DFT results

compound  symmetry  system  method  calculated E_gap [eV]
Ba-Mg-In compound BaMgIn2  No. 225  on the lattice of CaMgIn2  hybrid DFT (HSE06)  0.0